{"compound": "SiH(CH₃)₂* → SiHCH₃* + CH₃* on Mo(110)", "method": "RPBE//rev-vdW-DF2", "activation barrier from the adsorbed reactant [eV]": 0.57}